DFT results

r2SCAN meta-GGA predicts that Mn at the Σ5 (001) twist grain boundary in fcc Rh (one solute atom per 0.72 nm²) (remark: not checked against measurements) has a free surface segregation energy E$_{seg}$ (bulk Rh substitutional reference, most stable site on either fracture surface, exothermic negative) of -0.31 eV.